Computed values

Compound  Symmetry  Case  Theory  Remark  Result
tetragonal (P42/nmc) ZrO2 with Be on 3.12% of the cation sites and compensating vacancies on 1.56% of the O sites  -  clamped to the polar phase's (001) plane at -2% biaxial strain, in its own lowest orientation, one quasi-random Zr31BeO63 cell  LDA  the same calculation in r2SCAN+rVV10 missed its lab check  total energy relative to the ferroelectric orthorhombic (Pca2_1) film -45.2 meV per formula unit
reaction CoCp(CO)2(g) + 1/6 (CH3)2NNH2(g) → Co(s) + CpH(g) + 1/3 HCN(g) + 2 CO(g)  -  -  optB88-vdW//rev-vdW-DF2  this method missed its lab check, putting depositions too far uphill  reaction energy (electronic) 2.14 eV; ΔG at 200 °C with each gas at 1 bar 0.42 eV; ΔG at 300 °C with each gas at 1 bar 0.10 eV; ΔG at 400 °C with each gas at 1 bar -0.22 eV
diamond(100)-(2×1), with one F on each dimer atom  -  etch step (*C)2(*CF)CF + HF(g) → (*C)(*CF)CF2 + *CH (HF breaking the C-C back bond), 1.01 nm² supercell  r2SCAN+rVV10  its k-points omit Γ, so the gap may be too wide  slab HOMO energy vs. vacuum before the reaction step -8.62 eV; E_LUMO − E_vac of the slab before reaction -4.48 eV
Ru(C2H5)Cp(CO)2 adsorbed on Ru(10-15) precovered with 8.9 CO per nm²  -  1.69 nm² cell  optB88-vdW//rev-vdW-DF2  the same calculation in rev-vdW-DF2 missed its lab check on clean surfaces  adsorption energy, with more negative values meaning stronger binding -2.08 eV
amorphous Ga-Zn oxide (Ga:Zn = 1:2)  -  Zn atom (with a share of the trapped electrons; neighbours O at 1.92, 2.03 and 2.25 Å; nearest metal Ga at 2.37 Å; 2.36 Å from the defect) at interstitial H (charge -1; as a hydroxyl; nearest metals Zn at 2.3 Å, Zn at 2.4 Å, Zn at 2.4 Å, Zn at 2.7 Å and Ga at 2.9 Å)  r²SCAN  such values missed their lab check; a learned potential made the glass; it may ionize in a larger cell; metals trap two of the electrons, and in HSE06 such forms are almost never as stable as charge +1; includes a lasting rearrangement of the glass  ⁶⁷Zn quadrupole coupling constant (C_Q) -26.1 MHz; EFG asymmetry parameter η 0.74
monoclinic ZrO2  P21/c  Mo on Zr's site, charge +1, spin 1/2, about C1 symmetry, nucleus: O with 1 Mo at 1.93 Å and 2 Zr at 2.15 to 2.24 Å, 1.93 Å from the atom with the most spin  r2SCAN on HSE06 geometries  -  ¹⁷O C_Q -2.87 MHz; ∫(ρ↑ − ρ↓) dV over the atom's Voronoi cell 0.027 electrons
Cu  Fm-3m  La migration by the vacancy mechanism, on Cu's site, paired with a vacancy of Cu  optB86b-vdW on r2SCAN geometries  not checked against measurements  E_m (3D) 1.20 eV; E_saddle,max (solute hops) − E_min (solute–vacancy pair) 1.20 eV; solute–vacancy binding energy (positive = attractive) 1.25 eV
bare (111)-oriented Rh  -  band of the C-O stretch of CO bonded to three Rh (one mode per cell) at the reacting site after the step Ni(CO)4 → Ni(CO)3* + CO*, 1.0 nm² supercell  rev-vdW-DF2  not checked against measurements; the product may have lower forms  integrated IR absorption intensity per cell, polarised along the surface normal 37 km/mol
Si(100)(2×1)-Cl, one Cl atop each dimer atom  -  etch step Cl(g) → Cl (on its neighbour Si), with the surface's C-Si (the named bond) parted (the first reaction of Cl• near the C-Si dimer bond of (*Si)2(*SiCl)CCl; C in place of the reacting Si atom), surface unit cell of 1.18 nm²  HSE06-D3(BJ)//r2SCAN+rVV10 with a ωB97M-V cluster correction  not checked against measurements; without the halogen atom's spin-orbit coupling  E_ads of the reactant prior to reaction (more negative = stronger binding) -0.17 eV
amorphous In-Ga oxide (In:Ga = 1:1)  -  Ga atom (with a share of the trapped electrons; neighbours O at 1.90, 1.90 and 2.00 Å; nearest metal Ga at 2.55 Å; 1.46 Å from the defect) at an O vacancy (charge 0; the missing O was bonded to 1 In and 2 Ga; nearest metals Ga at 1.5 Å, Ga at 1.7 Å, In at 2.3 Å, In at 3.5 Å and In at 3.6 Å)  r²SCAN  such values missed their lab check; a learned potential made the glass; the sign means little, as η is near 1  quadrupole interaction constant C_Q of the ⁷¹Ga nucleus 25.3 MHz; EFG asymmetry parameter η 0.93
a-In-Ga-O (cation ratio In:Ga = 1:2)  -  In atom (bonded to 6 O; 3.75 Å from the defect) at interstitial H (charge -1; as H on metal; nearest metals Ga at 1.7 Å, In at 1.9 Å, Ga at 3.1 Å, Ga at 3.2 Å and In at 3.2 Å)  r²SCAN  not checked against measurements; a learned potential made the glass; usually not the lowest form at this charge; includes a lasting rearrangement of the glass; without the cell's charged background, about 0.2 eV higher per unit of positive charge; with the core hole its sign may differ  initial-state In 1s binding energy relative to the average for indium in the defect-free film 0.19 eV; initial-state indium 1s core-electron binding energy minus that of the same atom without the defect 0.19 eV
α-cristobalite SiO2(101) slab with single (Q3) silanols at a coverage of 4.9 nm⁻²  -  O atom (in C4H13N2O3Si; bonded to H and O; accepting an H bond from O, donating an H bond to O) of the adsorbed product of the step O-SiH(NMe2)2* + O3 → O-SiH(NMe2)(NMeCH2-OOOH)* (earlier: SiH(NMe2)3 binds at O-H and loses NMe2 as HNMe2), adsorbate coverage of 0.61 per nm²  r2SCAN on r2SCAN+rVV10 geometries  the product may have lower forms; less sure, as electrons probably drifted into a level that the hole pulls down  QTAIM charge of O in the presence of the core hole, including the hole's charge -0.42 e; number of electrons gained by the adsorbate on core-hole formation from Bader analysis, which overestimates the charge transfer 0.11
Re  P63/mmc  F bound to a monovacancy, F adjacent to 3 Re, relative to the vacancy-free host and F2 gas  PBEsol on rescaled r2SCAN geometries  not checked against measurements  solution energy E_sol excluding zero-point energy 1.94 eV; solution energy with zero-point vibrational energy (ZPVE) evaluated at the r2SCAN level 1.97 eV
WSi2  I4/mmm  C at a vacancy trap on the W sublattice  r²SCAN  not checked against measurements  log10 of the vacancy-to-host-atom ratio at which half of the carbon is trapped at 100 °C -26.5; log10 of the vacancy-to-host-atom ratio at which half of the carbon is trapped at 400 °C -14.6; log10 of the vacancy-to-host-atom ratio at which half of the carbon is trapped at 800 °C -9.1
germanium dangling bond back-bonded to three germanium atoms near the interface of GeO2 with Ge(111)  -  1.0 Å into the Ge from interface 1, total charge 0, reaction: Ge• + H2 → Ge-H + H  LC-ωPBE  one path at one site in one model; the released atom ends up bonded, not free; may include a change elsewhere in the stack; the reactants have a lower arrangement; not checked against measurements  forward activation energy 1.37 eV; ΔE_rxn -0.25 eV
amorphous W64B20N16 with one W atom replaced by V  -  averaged over sites  RPBE on r2SCAN geometries  not checked against measurements; a learned potential made the glass; sites were chosen for an easy hop of the host's atom  energy gained on bringing a W vacancy from far away to a neighbouring site -0.06 eV; vacancy-mediated migration barrier into an adjacent W vacancy 0.65 eV; E_a(vacancy hop) − E_a(W self-hop), from barrier difference minus vacancy binding -0.05 eV
V_O near the interfaces of SiO2 on polar-terminated GaN  -  3.0 Å into the amorphous SiO2 from interface 1, the Ga face, (0001), of GaN against SiO2, total charge 0, reaction: Si-Si + H2O → Si-OH + H-Si  r2SCAN+rVV10  one path at one site in one model; may include a change elsewhere in the stack; not checked against measurements  initial-state energy relative to the isolated neutral site and gas-phase H2O -0.99 eV; apparent reaction barrier measured from the isolated neutral site and gaseous H2O 0.02 eV; energy of the reaction-path end point relative to the neutral site and H2O at infinite separation -1.79 eV
initially bare wurtzite ZnO(10-10), after replacing 1.5 O per nm² by 2 Br each  -  reaction O(surface) + Br2(g) → 2 Br(surface) + 1/2 O2(g), 1.34 nm² cell  RPBE//r2SCAN+rVV10  not checked against measurements; a rebuilt layer, which a real surface needn't reach  mean energy of reaction for building up this coverage from zero -0.87 eV
amorphous InGaZnO_x (In/Ga/Zn molar ratio 5/1/6)  -  O atom (bonded to 1 In and 3 Zn; 3.30 Å from the defect) at an O vacancy with one H 2.4 Å away (charge -1; as H on metal; the missing O was bonded to 1 In and 2 Zn; the metals nearest to the vacant site are Zn at 1.5 Å, Zn at 1.6 Å, In at 2.4 Å, Zn at 2.8 Å and Zn at 2.9 Å)  r²SCAN  such values missed their lab check; a learned potential made the glass; it may ionize in a larger cell; metals trap two of the electrons, and in HSE06 such forms are almost never as stable as charge +1  nuclear quadrupole coupling constant C_Q of ¹⁷O 1.72 MHz; EFG asymmetry parameter η 0.56
ordered Hf0.5Zr0.5O2  Pc  La_Hf-V_O associate, polar orthorhombic phase, Hf and Zr in alternate (001) planes, charge -2, spin 1/2, on the O site with 2 Hf and 1 Zr at a mean 2.11 Å, about C1 symmetry, nucleus: Hf with 6 O at 2.06 to 2.27 Å, 3.36 Å from the atom with the most spin  DD-PBE0 on HSE06 geometries  hardly checked against measurements for such a metal; the isotropic part lacks core polarization  isotropic hyperfine coupling constant of ¹⁷⁷Hf -24.1 MHz; ¹⁷⁷Hf dipolar HFC A_dip (A∥ = A_iso + 2A_dip) 2.43 MHz
an O vacancy with added 2 F near the interface of amorphous ZrO2 on amorphous SiO2  -  1.2 Å into the amorphous ZrO2 from interface 1  r²SCAN  one site in one model; not checked against measurements  total binding energy with respect to 2 isolated F atoms (positive = stable), with the charge state held at 0 12.40 eV; binding energy of 2 F relative to free atoms (positive = bound), with the Fermi level at the conduction band minimum of amorphous ZrO2 12.40 eV
Ge  -  As_Ge-V_Ge associate, total magnetic moment 0 μB for q = -1 and 1 μB for q = -2  HISS  the spin is unsure; such values missed their lab check  E_rel (q = -1, from the q = -2 geometry) 0.09 eV; HR factor, q = -1, starting at the q = -2 geometry 8.9; ħω_eff, charge state q = -1, along the -1/-2 configuration coordinate 10 meV; E_rel (q = -2, from the q = -1 geometry) 0.12 eV; HR factor, q = -2, starting at the q = -1 geometry 11; ħω_eff, charge state q = -2, along the -1/-2 configuration coordinate 11 meV
amorphous InGaZnO_x (In/Ga/Zn molar ratio 2/1/2)  -  O atom (bonded to 3 In and 1 Ga; 3.29 Å from the defect) at an O vacancy (charge +2; the missing O was bonded to 2 In and 1 Zn; nearest metals In at 1.7 Å, In at 2.4 Å, Zn at 2.8 Å, Ga at 3.1 Å and Zn at 3.5 Å)  r²SCAN  not checked against measurements; a learned potential made the glass; without the cell's charged background, about 0.2 eV higher per unit of positive charge; with the core hole its sign may differ  initial-state O 1s binding energy relative to the average for oxygen in the defect-free film 0.41 eV; initial-state oxygen 1s core-electron binding energy minus that of the same atom without the defect 0.28 eV
amorphous InGaZnO_x (In/Ga/Zn molar ratio 10/1/1)  -  O atom (neighbours Zn at 1.90 Å (which has 5 O), In at 2.13 Å (5 O), In at 2.14 Å (6 O)), quenched structure 5, no defects, broadening of 1 eV, energy axis shifted so the ZnO peak matches experiment  r2SCAN with half a core hole  not checked against measurements; a learned potential made the glass  oxygen K-edge photoabsorption cross section at peak 1 of 4 0.94 Mb; O K-edge XAS peak cross-section (peak 2 of 4) 0.95 Mb; O K-edge absorption cross section at the 3rd of 4 peaks 0.81 Mb; σ_peak (O K-edge, peak 4 of 4) 0.50 Mb
MgO  -  point defect Sc_Mg, charge 0, spin 1/2, about D4h symmetry, nucleus: Sc with 6 O at 2.14 to 2.21 Å, part of the defect and with the most spin  r2SCAN on HSE06 geometries  a mean over unlike nuclei or directions; another electronic state than HSE06's; not a gapped ground state in this method  ∫(ρ↑ − ρ↓) dV over the atom's Voronoi cell 0.598 electrons
amorphous InGaZnO_x (In/Ga/Zn molar ratio 1/2/1)  -  O atom (of a hydroxyl; neighbours Ga at 1.88 Å (which has 4 O), In at 2.11 Å (4 O); H at 1.005 Å; 1.0 Å from the defect) at interstitial H (charge +1; as a hydroxyl; nearest metals Ga at 2.4 Å, Ga at 2.5 Å, In at 2.6 Å, Ga at 2.7 Å and In at 3.0 Å)  HSE06 on r2SCAN geometries  such values missed their lab check; a learned potential made the glass  nuclear quadrupole coupling constant C_Q of ¹⁷O 5.42 MHz; EFG asymmetry parameter η 0.51
slab model of the orthorhombic Pca21 ZrO2 (001) surface (free-standing, 6 cation layers)  -  polar axis c, each 1 by 2 cell of 53 Å² takes up 2 OH⁻ on the positive face and as many H⁺ on the negative, and has 1 O vacancy plus mid-film doping with 2 Y for Zr  r2SCAN on r2SCAN+rVV10 geometries  not checked against measurements; the doped film is only metastable; includes a rearrangement of a face  E_sol vs. Y2O3 (bixbyite, consumed) and ZrO2 (monoclinic, released) -0.077 eV per Y
uncoated GaN(10-10) substrate  -  ordered monolayer of the carboxylic acid C7H6O2 (R-COOH → RCOO* + H*, R = phenyl, H* on a surface anion), molecules packed at 4.06 per nm², 2 to a cell  BEEF-vdW on rev-vdW-DF2 geometries  not checked against measurements  reaction energy per molecule relative to the uncoated surface and gas-phase molecules (negative = favorable) -3.12 eV
the gas-phase oxidative addition Rh(acac)(CO) + HF → RhH(acac)F(CO)  -  acac: acetylacetonate  transition-state theory with Eckart tunneling on PW6B95-D3(BJ)//ωB97X-D3(BJ)  the same calculation in ωB97M-V missed its lab check on rates; may be far slower at low pressure  common logarithm of the high-pressure limiting rate coefficient in cm³ molecule⁻¹ s⁻¹ at 100 °C -16.2; common logarithm of the high-pressure limiting rate coefficient in cm³ molecule⁻¹ s⁻¹ at 200 °C -15.6; common logarithm of the high-pressure limiting rate coefficient in cm³ molecule⁻¹ s⁻¹ at 300 °C -15.1; common logarithm of the high-pressure limiting rate coefficient in cm³ molecule⁻¹ s⁻¹ at 400 °C -14.8
one Ca atom on free-standing monolayer 1H-MoTe2 with O in place of one Te of the upper face  -  where it lands from above  r2SCAN+rVV10  -  net Bader charge of Ca 1.50 e; Ca magnetic moment (Hirshfeld) 0.00 Bohr magnetons; net magnetic moment (spin) 0.0 Bohr magnetons; minimum Ca–O distance 2.07 Å; minimum Ca–Te distance 3.09 Å; minimum Ca–Mo distance 3.32 Å
a single Co adatom at a B step (with a triangular microfacet) of Pd(111)  -  -  r2SCAN+rVV10  the adatom is metastable, as it's lower once it enters or rearranges the surface; the slab's magnetism may be an artefact  ΔE(terrace → step foot) -0.852 eV
slab model of the orthorhombic Pca21 ZrO2 (001) surface (free-standing, 6 cation layers)  -  polar axis [001], 1×2 slab with 2 OH⁻ added to the positively poled face and 2 H⁺ to the negatively poled face, 1 Zr replaced by Ca and 1 O removed per 53 Å² cell, Ca in the outermost cation layer of the positively poled face  one-shot HSE06 on r2SCAN+rVV10 orbitals and geometries  not checked against measurements; the doped film is only metastable; sensitive to the arrangement of H; the k-mesh can miss a band edge  IP of the P+ surface 7.99 eV; ionization energy of the negative polar surface 6.23 eV; E_ea (positively polarised face) 3.05 eV; EA of the negatively polarized surface 1.30 eV; calculated VBM–CBM gap (counting any surface states) 4.9 eV